## Cu₂CdSnO₄ (No. 12), +0.75% (001) biaxial strain
DFT (PBE) results
atomic volume: 14.6 Å³/atom

## Ca4PI5 (I4/mmm)
PBE+D3(BJ) results
atomic volume: 38.6 Å³/atom

## LiScTe2 (R3m)
DFT (PBE) results
atomic volume: 34.1 Å³/atom

## Si₂GeO₆ (No. 21), -1% (001) biaxial strain
rigid-ion Morse (force field) results
atomic volume: 14.8 Å³/atom

## YNbSe₂Te₂ (No. 187)
PBE+D3(BJ) results
atomic volume: 26.1 Å³/atom

## hexagonal Rb3Sb (P63/mmc)
MACE-MPA-0 (machine-learned potential) results
atomic volume: 50.2 Å³/atom

## Li2F (P-3m1)
DFT (PBEsol) results
atomic volume: 11.8 Å³/atom

## digallium pentatelluride (No. 87)
DFT-LDA results
atomic volume: 30.0 Å³/atom

## InBN₂ (No. 8)
DFT-LDA results
atomic volume: 11.1 Å³/atom

## SrLaInO₄ (No. 107)
SevenNet-0 (machine-learned potential) results
atomic volume: 15.7 Å³/atom

## GaB₃As₂Sb₂ (No. 156)
SevenNet-0 (machine-learned potential) results
atomic volume: 18.0 Å³/atom

## Co₂Ni₃Si₁₀ (No. 139), -1.5% (001) biaxial strain
DFT (PBEsol) results
atomic volume: 12.5 Å³/atom